{"compound": "freestanding HfO2 membrane with (210) faces and 8 cation layers, derived from the antipolar orthorhombic Pbca polymorph", "system": "orientation given for a 10.0 × 5.2 × 5.0 Å bulk cell, each surface carrying 6 adsorbed H2O per 73 Å²", "method": "r²SCAN+rVV10", "remark": "the same calculation in HSE06 missed its lab check; sensitive to the arrangement of H; the k-mesh can miss a band edge", "average bulk-referenced IP of the two surfaces [eV]": 6.38}
{"compound": "a free-standing (201) film of 8 cation layers cut from antipolar orthorhombic (Pbca) Hf0.5Zr0.5O2", "system": "indexed on a 10.0 × 5.2 × 5.1 Å cell, Hf and Zr in alternate planes, with 3 H2O taken up on each face per 75 Å² cell", "method": "one-shot HSE06 on r²SCAN+rVV10 orbitals and geometries", "remark": "not checked against measurements; sensitive to the arrangement of H; the k-mesh can miss a band edge", "ionization energy (IE) on the side with the higher vacuum energy [eV]": 7.90, "ionization energy of the surface with the lower vacuum level [eV]": 7.55, "electron affinity χ on the side with the higher vacuum level [eV]": 2.20, "electron affinity Eea of the termination with the lower vacuum energy [eV]": 1.85, "calculated band gap (counting any surface states) [eV]": 5.70}